According to revPBE, hexagonal Au$_{2}$In (P6$_{3}$/mmc) has a density of states within about 0.2 eV of the Fermi energy of 0.294 states/eV per atom.